Calculated properties

In4BPSb4 (R3m) was studied in PBEsol, where its minimum optical phonon frequency ω_min at the Γ point (imaginary modes negative) equals 24.78 cm-1.
Within PET-OMat-S+D3(BJ) (machine-learned potential), chalcopyrite magnesium silicon arsenide ((110)-plane biaxial strain: -3%) is found to have an average lattice thermal conductivity at 300 K of 7.120 W/m·K, a κL perpendicular to c at 300 K of 7.330 W/m·K, a c-axis lattice thermal conductivity at 300 K of 6.701 W/m·K and an orientation-averaged phonon thermal conductivity at 300 K for isotopically pure material of 7.182 W/m·K.